LAK on r2SCAN geometries gives a Ga atom (bonded to 4 O; 2.91 Å from the defect) at an O vacancy with one H 2.7 Å away (charge -1; as H on metal; the missing O was bonded to 1 Ga and 2 Zn; the metals nearest to the vacant site are Ga at 1.4 Å, Zn at 1.8 Å, Ga at 2.9 Å, Zn at 3.4 Å and Ga at 3.7 Å) in amorphous InGaZnO4 of low density (5.53 g/cm³) (remark: such values missed their lab check; a learned potential made the glass; metals trap two of the electrons, and in HSE06 such forms are almost never as stable as charge +1) a ⁷¹Ga NMR quadrupolar coupling parameter C_Q of -8.6 MHz. HISS + one-dimensional multiphonon theory with HSE06 coupling gives a defect pair of a missing O atom and F incorporated on the O sublattice in alpha-quartz silicon dioxide (net spin 1 μB at charge 0 and 0 μB at charge -1, in a metastable form at charge 0) (remark: it has rearranged away from the named sites; one vibration describes it poorly; near or past the s-wave limit, so it only shows fast capture; such values missed their lab check badly, and real capture can be far faster) a σ<sub>n</sub>(T = 300 K) for direct multiphonon capture of an electron at a defect of charge 0 of 1.8e-13 cm². PBEsol gives the band of the O-H stretch of hydrogen-bonded OH bonded to two Zr (one mode per cell) at the reacting site after the step O-H* + HfCl4 → O-HfCl3* + HCl on hydroxylated monoclinic ZrO<sub>2</sub>(-111) (bridging OH density 4.5 nm⁻²) (1.3 nm² cell) (remark: not checked against measurements; the product may have lower forms) an IR band intensity per simulation cell (electric field along the surface normal) of 53 km/mol. harmonic transition-state theory on r2SCAN+rVV10//rev-vdW-DF2 predicts that the reaction Mo(cyclo[C(CHCH3)CHCHCHCHCH])(PhEt)* → Mo(PhEt)* + cyclo[C(CHCH3)CHCHCHCHCH]* on Mo(111) (PhEt: ethylbenzene) (remark: the same calculation in rev-vdW-DF2 missed its lab check on barriers; an adsorbate's ring lies on the surface, and has nearly left its metal; the barrier may be too low, as DFT didn't follow the whole path) has a log10(k<sub>1</sub>/s⁻¹), forward step, T = 200 °C of 7.4, a log10(k<sub>1</sub>/s⁻¹), forward step, T = 300 °C of 8.3 and a log10(k<sub>1</sub>/s⁻¹), forward step, T = 400 °C of 9.0. r2SCAN+rVV10 gives the reaction O-H* + O-SiH3* → (O)2SiH2* + H2 (later ligand exchange; following O-H* + SiH3(NiPr2) → O-SiH3* + HNiPr2; the grafted Si is bonded to one O of the surface) on Si(100)-(2×1), with one OH and one H on each dimer, and every OH on the same side of the row (1.18 nm² cell) a change in outward dipole moment per cell from the initial surface to the transition state of -0.17 e Å, a Hirshfeld partial charge of the reacting O at the TS of -0.22 e and a Hirshfeld partial charge of the reacting Si at the TS of 0.37 e. PBEsol predicts that fcc Cu (perfect crystal) (pulled normal to (553) at 0 K with the lateral lattice held and no shear, in its smallest cell, which allows no slip) (remark: not checked against measurements) has an ideal tensile strength (ITS, max. normal stress) of 24.8 GPa. r2SCAN predicts that N at a vacancy of Si near Si on Ti's site in Ti<sub>5</sub>Si<sub>3</sub> (pentatitanium trisilicide) in No. 193 (replacing one 4d Ti atom) (remark: probably only metastable against splitting into two defects) has a relaxation volume in a 192-site supercell of -10.9 Å3 and a shortest defect–Ti distance of 1.96 Å. HSE06 (relaxed in HSE06) predicts that H_i in a-In-Sn-O (In:Sn = 5:1) (mean over samples) (remark: a learned potential made the glass; the activation energy is too high, to judge by measurements on In-Ga-Zn oxides) has a percolation barrier for migration, referenced to the deepest site, charge +1 of 1.40 eV. PBEsol ΔSCF on HSE06 geometries gives an added F atom (bonded to 1 Si at 1.57 Å; 1.9 Å into the amorphous SiO2 from the interface) at a Si dangling bond (backed by three O) with added F (charge 0; 2.6 Å into the amorphous SiO2 from the interface) in a stack of SiO<sub>2</sub> film on the Si(001) substrate in model 4 (remark: atoms' shifts narrowly missed their lab check; one small model of the interface) a F 1s BE (vs. Si VBM, calibrated to one measured peak) of 686.47 eV. r2SCAN ΔSCF on r2SCAN+rVV10 geometries predicts that an O atom (bonded to H and C; donating an H bond to O) of intact adsorbed acetylacetone (enol) on OH-terminated m-HfO<sub>2</sub>(001) (7.6 bridging OH nm⁻²) (coverage 0.95 per nm²) (remark: its lab check passed, but had no case like this; at best metastable, as a reacted form is lower) has an O 1s core ionization energy (relative to the vacuum level of the surface with no adsorbate, calibrated using one experimental peak) of 538.02 eV, a binding energy offset of the oxygen 1s photoemission peak from the substrate's own peak of 2.71 eV, an O 1s XPS shift due to initial-state effects, measured from the substrate's own peak of 1.62 eV and an O 1s final-state shift vs. the substrate line of 1.09 eV. PBEsol + Landauer transport gives the B-doped Σ11(332)[1-10] symmetric tilt grain boundary in bcc W (interstitial, 1.06 solute atoms per nm²) (remark: the same calculation in r2SCAN missed its lab check on pure metals' clean boundaries; the functionals differ widely on the added resistance; may not be converged) a Δγ<sub>GB</sub> (specific resistance change from the clean GB) of -0.040 fΩ m², an areal resistance of 1.50 fΩ m², a mean electron reflectance of 58.0 % and a ballistic Landauer conductance per unit area of 0.3880 ×10¹⁵ S/m². rev-vdW-DF2 predicts that the reaction 6 Ni(s) + Si2H6(g) → 2 Ni3Si(s) + 3 H2(g) (remark: not checked against measurements) has a reaction energy (electronic) of -4.14 eV, a Δ<sub>r</sub>G at 200 °C, p<sub>i</sub> = 1 bar for every gas of -5.17 eV, a Δ<sub>r</sub>G at 300 °C, p<sub>i</sub> = 1 bar for every gas of -5.36 eV and a Δ<sub>r</sub>G at 400 °C, p<sub>i</sub> = 1 bar for every gas of -5.56 eV. PBE0-D3(BJ)/SMD//B3LYP-D4 with 12 explicit outer waters gives the displacement of 2 H<sub>2</sub>O from [Zr(OH)<sub>2</sub>(H<sub>2</sub>O)<sub>6</sub>]²⁺(aq) by C<sub>7</sub>H<sub>6</sub>O<sub>3</sub>(aq) to form [Zr(C<sub>7</sub>H<sub>4</sub>O<sub>3</sub>)(H<sub>2</sub>O)<sub>6</sub>]²⁺(aq) (ligand, in any protonation state: salicylate) (remark: not checked against measurements, and ωB97M-V/SMD's mean absolute error on binding constants is 2.5 log units) a base-10 logarithm of the equilibrium constant at 25 °C of 9.6. PBEsol on r2SCAN geometries gives Ni in solid solution in MoP (molybdenum phosphide) in No. 187 (rich limits set by the pure elements or spontaneous vacancies, ignoring other compounds) (remark: the same calculation in r2SCAN missed its lab check; this route is in doubt) an equilibrium activation energy Q for diffusion via P vacancies in the Mo-rich limit, measured from its lowest-energy site of 3.54 eV and an equilibrium activation energy Q for diffusion via P vacancies in the P-rich limit, measured from its lowest-energy site of 7.62 eV. transition-state theory on r2SCAN+rVV10 predicts that the etch step *GaF2 + HCl(g) → *GaF2-Cl + H (on 1 O) (HCl splitting its H-Cl bond) on Ga<sub>2</sub>O<sub>3</sub>(010) (β phase) with a fluorinated surface of 2.9 terminal and 8.7 bridging F per square nanometre (at a site with one Ga that starts bonded to F at 1.75, F at 1.99, O at 1.87, O at 1.87 and O at 2.05 Å, 1.37 nm² cell) (remark: not checked against measurements; the surface is metastable, as it has a lower form) has a log10 of the reaction rate per free site in s⁻¹ from the gas phase at 1 Torr and 250 °C of 4.8, a log10 of the reaction rate per free site in s⁻¹ from the gas phase at 1 Torr and 600 °C of 3.8, a common logarithm of the rate coefficient in s⁻¹ for crossing the barrier from the adsorbed state at 25 °C of 5.1, a common logarithm of the rate coefficient in s⁻¹ for crossing the barrier from the adsorbed state at 250 °C of 8.3 and a common logarithm of the rate coefficient in s⁻¹ for crossing the barrier from the adsorbed state at 600 °C of 10.0. r2SCAN predicts that (001) cleavage through a layer of substitutional Zr on Mo sites in MoSi<sub>2</sub> (molybdenum disilicide) in No. 139 (C11b structure, 2.44 Zr per nm² or 1 per 4 primitive cells of the plane, neutral cell, cut between atomic planes 1.33 Å apart, with Si outermost on both sides) has a cohesive stress at a rigid separation of 2.2 Å of 4.85 GPa. optB88-vdW//rev-vdW-DF2 predicts that Co(CH<sub>2</sub>CHCH<sub>2</sub>)(CO)<sub>3</sub>* dissociation to Co(CO)<sub>3</sub>* and CH<sub>2</sub>CHCH<sub>2</sub>* on the Si-terminated CoSi<sub>2</sub>(111) surface at a precoverage of 6.1 Co nm⁻² (1.49 nm² cell) (remark: the same calculation in rev-vdW-DF2 missed its lab check on clean surfaces' barriers; the barrier may be far too high, as the path may not begin at the reactant's lowest pose; a lower path, on which other bonds change too, may exist; only an estimate, as no saddle converged) has a saddle-point energy with respect to the gaseous reactant of -1.71 eV. HSE06 gives Zn incorporated on the Ge sublattice in argutite (germania) (charge 0, spin 1, about Cs symmetry, nucleus: Zn with 6 O at 1.94 to 2.09 Å, part of the defect, 2.09 Å from the atom with the most spin) a zinc-67 nuclear quadrupole coupling constant (NQCC) of 36.3 MHz, an asymmetry parameter η of 0.05, an atomic spin population (Voronoi partitioning) of 0.164 electrons, an atomic s spin population ρ<sub>s</sub> (PAW sphere) of -0.016 electrons, a net p-electron spin within the atom's projector augmented-wave sphere of -0.019 electrons and a d contribution to the site's PAW-sphere spin magnetisation of 0.197 electrons. DD-PBE0 on HSE06 geometries predicts that O on N's site next to Zr on Al's site in wurtzite AlN in P63mc (charge 0, spin 1, about Cs symmetry, nucleus: Al with 1 O at 1.82 Å and 3 N at 1.85 to 1.88 Å, 3.21 Å from the atom with the most spin, mean of 2 alike) (remark: the ground state is unsure; the isotropic part lacks core polarization) has a ²⁷Al isotropic hyperfine coupling constant of 5.16 MHz and a ²⁷Al dipolar hyperfine coupling b (A<sub>∥</sub> = a<sub>iso</sub> + 2b) of 0.50 MHz. LAK on r2SCAN geometries predicts that an O atom (bonded to 3 Ga at 1.84 to 1.87 Å) in amorphous In-Ga oxide (In:Ga = 1:5) (defect-free, quenched sample 6) (remark: such values missed their lab check; a learned potential made the glass) has a ¹⁷O quadrupole coupling constant (C_Q) of 4.53 MHz. HISS gives a Si dangling bond with three C back bonds near the interface of SiO<sub>2</sub> on 4H-SiC{0001} polar faces (0.8 Å into the 4H-SiC from interface 1, the Si face, (0001), of 4H-SiC against SiO2, total charge 0, reaction: among the atoms of Si-H + H2S, a step that breaks Si-H and S-H and forms Si-H, Si-S and O-H) (remark: one path at one site in one model; not checked against measurements) an initial-state energy relative to the isolated neutral passivated site and gas-phase H<sub>2</sub>S of 0.84 eV and an energy of the final configuration relative to an isolated uncharged passivated centre and one H<sub>2</sub>S molecule in vacuum of 1.88 eV. optB88-vdW//rev-vdW-DF2 gives the dissociation of adsorbed CH<sub>3</sub>CH<sub>2</sub>I into adsorbed C<sub>2</sub>H<sub>5</sub> and I on Ir(111) with 1.9 preadsorbed Cp ligands per nm² (1.61 nm² cell) (remark: the same calculation in rev-vdW-DF2 missed its lab check on clean surfaces' barriers; the layer has a lower arrangement that the search missed; the clean surface's cell may differ in width; further bonds break past the saddle) a ΔΔE_TS (covered − clean, each vs. gas phase) of 0.28 eV. harmonic transition-state theory on r2SCAN+rVV10//rev-vdW-DF2 gives the reaction AlH(CH3)2* → AlH(CH3)* + CH3* on Al-terminated γ-TiAl(110) precovered with 4.4 N(CH3)2 per nm² (1.37 nm² cell) (remark: the same calculation in rev-vdW-DF2 missed its lab check on clean surfaces' barriers; the layer rearranges into a higher form than its reference, and a lower one may exist; an adsorbed state may be short-lived; only an estimate, as no saddle converged; the slab's lower magnetic state isn't used; further bonds break past the saddle) a log10(k<sub>1</sub>/s⁻¹), forward step, T = 200 °C of 5.5, a log10(k<sub>1</sub>/s⁻¹), forward step, T = 300 °C of 6.6 and a log10(k<sub>1</sub>/s⁻¹), forward step, T = 400 °C of 7.5. HSE06 predicts that an interstitial Ni atom in 3R-indium monoselenide (with the pure elements as reservoirs) (remark: a lower state may be missing; a hybrid suits this metal reservoir poorly; not checked against measurements) has a defect formation enthalpy with the Fermi energy at midgap of 0.76 eV, a favored charge state for the Fermi level at the gap center of 1 e, a formation energy E<sub>f</sub> of the defect with charge +1 for a Fermi level at the top of the valence band of 0.18 eV and a formation energy E<sub>f</sub> of the defect with charge 0 for a Fermi level at the top of the valence band of 0.88 eV.